compound, case, theory, remark, result
the reaction SiClN(CH3)2* → SiN(CH3)2* + Cl* on Si-terminated tetragonal MoSi2(112), -, RPBE//rev-vdW-DF2, -, activation barrier from the adsorbed reactant 0.42 eV
reaction Ru(Me-amd)2(CO)2* → Ru(CH3NC(CH2)NCH3)(Me-amd)(CO)2* + H* on Ru(10-11), "Me-amd: N,N'-dimethylacetamidinate", optB88-vdW//rev-vdW-DF2, the same calculation in rev-vdW-DF2 missed its lab check, activation barrier from the adsorbed reactant 0.41 eV; energy of the transition state relative to the gas-phase reactant -4.80 eV
the reaction Al(Me-amd)* → Al* + Me-amd* on Al/Co-terminated CoAl(110), "Me-amd: N,N'-dimethylacetamidinate", rev-vdW-DF2, this method missed its lab check; a much lower path may exist; DFT didn't follow the whole path, activation barrier from the adsorbed reactant 1.38 eV
"SiClI3_ad → SiClI2_ad + I_ad on δ-Ni2Si (100) (Ni-terminated, axes b < a < c)", -, RPBE//rev-vdW-DF2, "the saddle has no imaginary mode on a rigid slab; the barrier may be too low, as DFT didn't follow the whole path; the saddle is mainly another motion than the bond's breaking", activation barrier from the adsorbed reactant 0.06 eV; energy of the transition state relative to the gas-phase reactant -0.49 eV
the reaction Rh(Cp)* → Rh* + (Cp)* on Rh(211), -, r2SCAN+rVV10//rev-vdW-DF2, the same calculation in rev-vdW-DF2 missed its lab check; the slab's lower magnetic state isn't used, activation barrier from the adsorbed reactant 0.46 eV
the reaction CH3NCH2* → CH3NCH* + H* on Si-terminated C49-TiSi2(021) (axes a < c < b), -, r2SCAN+rVV10//rev-vdW-DF2, the same calculation in rev-vdW-DF2 missed its lab check, activation barrier from the adsorbed reactant 0.67 eV; energy of the transition state relative to the gas-phase reactant -1.21 eV
the reaction SiF2I2* → SiFI2* + F* on Si-terminated IrSi(011) (axes b < a < c), -, rev-vdW-DF2, "this method missed its lab check; only an estimate, as no saddle converged", activation barrier from the adsorbed reactant 0.42 eV; energy of the transition state relative to the gas-phase reactant -0.21 eV
"cleavage of hydrogen from surface-bound CH3NH, with CH2NH and H both staying adsorbed, on Mo3Si(110) terminated by silicon", -, rev-vdW-DF2, this method missed its lab check, activation barrier from the adsorbed reactant 1.06 eV
reaction H2* → 2 H* on Si-terminated CoSi2(111) precovered with 13.5 Si per nm², 1.12 nm² cell, RPBE//rev-vdW-DF2, the saddle has no imaginary mode on a rigid slab, activation barrier from the adsorbed reactant 0.79 eV; reverse activation barrier from the separately adsorbed products 1.45 eV; energy of the transition state relative to the gas-phase reactant 0.81 eV
WI2* → WI* + I* on the Si-terminated tetragonal WSi2(112) surface, -, RPBE//rev-vdW-DF2, -, activation barrier from the adsorbed reactant 0.23 eV
decomposition of surface-bound RuF5 to RuF4* and F* on Ru/Si-terminated CsCl-type RuSi (110), -, RPBE//rev-vdW-DF2, -, activation barrier from the adsorbed reactant 0.99 eV; energy of the transition state relative to the gas-phase reactant -2.17 eV
the reaction TiCpCl* → TiCl* + (Cp)* on Al-terminated Al3Ti(110), -, optB88-vdW//rev-vdW-DF2, "the same calculation in rev-vdW-DF2 missed its lab check; only an estimate, as no saddle converged", activation barrier from the adsorbed reactant 1.58 eV